DFT results

Ba$_6$Pt$_2$N (P2$_1$/c, no. 14) by r2SCAN → worst-axis resistivity scaling figure of merit ρ$_0$ × λ 55.5 ×10⁻¹⁶ Ω m²